LDA (VWN) gives Co$_2$Pt$_2$CuNi in Pmn2$_1$ (2 + 2 superlattice) a magnetic moment of 0.81 μB per atom.
LDA gives an atomically thin sheet of TiS$_2$ (titanium(IV) sulfide) (two layers, turned 180°, S over Ti) a calculated electronic band gap of 0.00 eV.
WC+SOC gives Cu (copper) a N(E) within ~0.4 eV of E$_F$ of 0.306 states/eV per atom.
PBE+D3(BJ) predicts that WMoSe$_2$S$_2$ in P$\bar{6}$m2 (2 + 2 superlattice) has an elastic stiffness c13 of 12.16 GPa, an elastic stiffness c33 of 66.98 GPa, an elastic stiffness c44 of 22.31 GPa and an isotropic Poisson ratio (VRH) of 0.199.
MS2 predicts that In$_2$GaP$_2$As in Imm2 has a heat of formation of -0.28 eV per atom.
PET-OMAD-S (machine-learned potential) gives Li$_4$In$_2$SbAs in P4/mmm (1 + 1 superlattice) (remark: doubtful: it relaxed to a cell whose proportions differ from the given one's by over 8%) a K$_0$ of 39 GPa.
GGA-PBEsol gives Si$_3$GeSn$_2$ in I$\bar{4}$m2 a heat of formation of 0.13 eV per atom.
PET-OMat-S (machine-learned potential) gives In2Al2SbAsP2 in Pmm2 (1 + 1 superlattice) a heat of formation of -0.29 eV per atom.